- Zn8Au5Cu (space group I-4): DFT-r2SCAN average volume per atom 16 Å³ per atom
- C23H27N3O3S (space group P1): r²SCAN+rVV10 average volume per atom 9 Å³ per atom